Calculated properties

formula  system  theory  remark  quadrupole coupling C_Q of ⁷¹Ga [MHz]
InGaZnO4 in the amorphous phase  Ga atom (bonded to 4 O; 3.54 Å from the defect) at an O vacancy holding one H (charge +1; as H on metal; the missing O was bonded to 1 In, 2 Ga and 1 Zn; nearest metals Zn at 2.0 Å, Ga at 2.2 Å, In at 2.3 Å, Zn at 3.3 Å and Ga at 3.4 Å)  LAK on r²SCAN geometries  such values missed their lab check; a learned potential made the glass; includes a lasting rearrangement of the glass  -16.3